Crystal  Symmetry  Case  Method  Remark  Result
RbPBr6  C2/m  +3% biaxial strain in the (001) plane  rev-vdW-DF2  -  total energy per atom referenced to zero strain 2.922 meV/atom; direction-averaged in-plane stress σ_ip (positive for tension) 0.438 GPa
TiGeO4  I-4m2  +2.4% (001) biaxial strain  rigid-ion Morse (force field)  -  total energy per atom referenced to zero strain 12.57 meV/atom; direction-averaged in-plane stress σ_ip (positive for tension) 7.577 GPa
SnSi7  P3m1  +2.4% (0001) biaxial strain  MS-B86bl  -  total energy per atom referenced to zero strain 14.74 meV/atom; direction-averaged in-plane stress σ_ip (positive for tension) 4.478 GPa
BeAg2GeS4  I-4  +1.12% shear, axes [110] and [001]  DFT-r2SCAN  -  total energy per atom referenced to zero strain 0.186 meV/atom; shearing stress (τ) 0.273 GPa
PdPt2Sb2  R-3m  uniaxial strain ε = -2% along [1-100]  PET-OMat-S (machine-learned potential)  -  total energy per atom referenced to zero strain 1.260 meV/atom; σ (uniaxial, tension positive) -1.066 GPa
barium zincate (BaZnO2)  P3_121  [1-100] axis strained by -3%, remaining dimensions unchanged  DFT-r2SCAN  -  total energy per atom referenced to zero strain 6.795 meV/atom; σ (uniaxial, tension positive) -4.434 GPa
ScZnAlO4  R3m  [0001] axis strained by -3.6%, remaining dimensions unchanged  DFT-r2SCAN  -  total energy per atom referenced to zero strain 15.11 meV/atom; σ (uniaxial, tension positive) -12.47 GPa
Ba2AuP  Fm-3m  +1.5% (111) biaxial strain  MACE-MPA-0 (machine-learned potential)  -  total energy per atom referenced to zero strain 2.081 meV/atom; direction-averaged in-plane stress σ_ip (positive for tension) 0.688 GPa
ZrMnCoGe  F-43m  -1.5% (001) biaxial strain  SevenNet-0 (machine-learned potential)  -  total energy per atom referenced to zero strain -0.639 meV/atom; direction-averaged in-plane stress σ_ip (positive for tension) 0.585 GPa
RbLiCd3O4  Cm  uniaxial strain ε = +1% along [010]  DFT-PBEsol  -  total energy per atom referenced to zero strain 0.331 meV/atom; σ (uniaxial, tension positive) 0.695 GPa
L10 AuCu  P4/mmm  -2.4% uniaxial strain along [001], other dimensions held  EAM (force field)  -  total energy per atom referenced to zero strain 3.032 meV/atom; σ (uniaxial, tension positive) -2.778 GPa
wolframite-type nickel molybdate  -  under biaxial strain of +2% in the (010) plane, other dimensions fixed  MACE-MPA-0 (machine-learned potential)  not the ground state  total energy per atom referenced to zero strain 9.098 meV/atom; direction-averaged in-plane stress σ_ip (positive for tension) 6.253 GPa
Tl2PdCl3Br  Amm2  [001] axis strained by +1.6%, remaining dimensions unchanged  DFT-PBEsol  -  total energy per atom referenced to zero strain 0.573 meV/atom; σ (uniaxial, tension positive) 0.381 GPa
CsMg4PAs2  P4/mmm  +2% (100) biaxial strain  vdW-DF3-opt1  -  total energy per atom referenced to zero strain 4.406 meV/atom; direction-averaged in-plane stress σ_ip (positive for tension) 1.352 GPa
orthorhombic magnesium silicon nitride  Pna2_1  +1.6% (001) biaxial strain  MS0  -  total energy per atom referenced to zero strain 6.409 meV/atom; direction-averaged in-plane stress σ_ip (positive for tension) 6.406 GPa
Zn5S2Se3  Imm2  +2.4% uniaxial strain along [010]  MACE-MPA-0 (machine-learned potential)  -  total energy per atom referenced to zero strain 2.962 meV/atom; σ (uniaxial, tension positive) 1.755 GPa
beta-gallium(III) selenide  Cc  +1.6% (001) biaxial strain  DFT-r2SCAN  -  total energy per atom referenced to zero strain 3.014 meV/atom; direction-averaged in-plane stress σ_ip (positive for tension) 1.150 GPa
Cu2HgSnSe3Te  Cm  under biaxial strain of -1.5% in the (010) plane, other dimensions fixed  DFT-HSE06  -  total energy per atom referenced to zero strain 4.763 meV/atom; direction-averaged in-plane stress σ_ip (positive for tension) -2.002 GPa
In5AlP4As2  P3m1  under biaxial strain of +2.4% in the (0001) plane, other dimensions fixed  DFT-r2SCAN  -  total energy per atom referenced to zero strain 14.35 meV/atom; direction-averaged in-plane stress σ_ip (positive for tension) 3.531 GPa
AgAlO2  P63/mmc  +2% biaxial strain in the (0001) plane  OFR2  -  total energy per atom referenced to zero strain 9.250 meV/atom; direction-averaged in-plane stress σ_ip (positive for tension) 6.680 GPa
niobium arsenide (NbAs)  I4_1md  +2% (110) biaxial strain  CHGNet 0.3.0 (machine-learned potential)  -  total energy per atom referenced to zero strain 5.778 meV/atom; direction-averaged in-plane stress σ_ip (positive for tension) 2.444 GPa
face-centered cubic iridium  -  +1.6% (111) biaxial strain  GFN1-xTB (tight binding)  -  total energy per atom referenced to zero strain 9.028 meV/atom; direction-averaged in-plane stress σ_ip (positive for tension) 5.588 GPa
zinc-blende SiGe  -  +0.5% (111) biaxial strain  SevenNet-l3i5 (machine-learned potential)  -  total energy per atom referenced to zero strain 0.522 meV/atom; direction-averaged in-plane stress σ_ip (positive for tension) 0.761 GPa
Ga5AlP2As4  R3  [1-100] axis strained by +3.6%, remaining dimensions unchanged  DFT (LDA)  -  total energy per atom referenced to zero strain 12.05 meV/atom; σ (uniaxial, tension positive) 4.820 GPa